Calculated properties

## zinc beryllium selenide ZnBeSe₂ (space group No. 92)
r2SCAN+rVV10 results
atomic volume: 20 Å³/atom

## ScRh3O6 (space group Pc)
r2SCAN meta-GGA results
atomic volume: 10 Å³/atom

## ordered MgSe₀.₆S₀.₄ (space group No. 166)
r2SCAN+rVV10 results
atomic volume: 19 Å³/atom

## Na₂HfSiO₅ (space group No. 14), spin-restricted
r2SCAN meta-GGA results
atomic volume: 13 Å³/atom

## CeCoInCl6 (space group Pc)
r2SCAN+U results
atomic volume: 29 Å³/atom

## intermetallic Ti₅Cu₈Ga₃ (space group No. 221)
r2SCAN meta-GGA results
atomic volume: 14 Å³/atom

## lanthanum zirconium oxide LaZrO₂ (space group No. 18)
r2SCAN meta-GGA results
atomic volume: 18 Å³/atom

## bismuth nickel hafnium oxide Bi₂NiHfO₆ (space group No. 14)
r2SCAN+U+rVV10 results
atomic volume: 13 Å³/atom

## ordered In₀.₅Ga₁.₅S₃ (space group No. 8)
r2SCAN+rVV10 results
atomic volume: 21 Å³/atom

## Au3SbSe4 (space group C2/c), no spin
r2SCAN+rVV10 results
atomic volume: 24 Å³/atom

## barium rhodium selenide Ba₃RhSe₅ (space group No. 193)
r2SCAN meta-GGA results
atomic volume: 28 Å³/atom

## Sr6Ni3O11 (space group Immm)
r2SCAN meta-GGA results
atomic volume: 13 Å³/atom

## Al2Te2S (space group Cc)
r2SCAN+rVV10 results
atomic volume: 30 Å³/atom

## lanthanum cobalt antimonide La₂CoSb₃ (space group No. 99)
r2SCAN+rVV10 results
atomic volume: 28 Å³/atom

## SbBSeS₃ (space group No. 61)
r2SCAN+rVV10 results
atomic volume: 24 Å³/atom

## iron cobalt nickel boride FeCo₃Ni₃B₃ (space group No. 186)
DFT (PBEsol) results
atomic volume: 9 Å³/atom

## Pr2Co2In (space group I41/amd)
r2SCAN meta-GGA results
atomic volume: 23 Å³/atom

## CuGa3O5 (space group P63/mmc)
r2SCAN meta-GGA results
atomic volume: 11 Å³/atom

## copper oxide Cu₄O (space group No. 67)
r2SCAN meta-GGA results
atomic volume: 12 Å³/atom

## yttrium niobium palladium selenide YNbPd₂Se₅ (space group No. 38)
r2SCAN+rVV10 results
atomic volume: 22 Å³/atom

## AgHf₂BO₆ (space group No. 14)
r2SCAN meta-GGA results
atomic volume: 11 Å³/atom

## intermetallic ThScIr₂ (space group No. 225)
r2SCAN meta-GGA results
atomic volume: 20 Å³/atom

## CrNb2N3 (space group P-62m)
r2SCAN meta-GGA results
atomic volume: 11 Å³/atom

## Si₃P₄ (space group No. 164)
r2SCAN+rVV10 results
atomic volume: 19 Å³/atom